TASK gives a gallium vacancy near the interface of Al₂O₃ with the (110) surface of In₀.₅Ga₀.₅As (9.1 Å into the In₀.₅Ga₀.₅As from interface 2, lower (110) In₀.₅Ga₀.₅As surface against Al₂O₃, 4 As nearest neighbours) (remark: one site in one model; the defect moves or rebonds away from this site; the same calculation in HSE06 missed its lab check) an ε(+1/-3) − E_VBM, In₀.₅Ga₀.₅As of 0.42 eV.